DFT results

crystal & space group & functional & remark & electron effective mass [electron masses] \\
\hline
K2AuI2Br3 & P1 & mBEEF & doubtful & 0.29 \\
Sr₃SSe₂ & Immm & rSCAN & doubtful & 0.40 \\